Calculated properties

Formula, Space group, System, Theory, Remark, Surface energy [J/m^2]
Zr2CoNi, P21/m, "(010) surface, 4.0 Å film", EAM (force field), -, 2.04
Mg3YSc3, P63/m, "(0001) surface, 7.8 Å film", HSE03, doubtful: it includes the strain energy of another functional's geometry, 1.06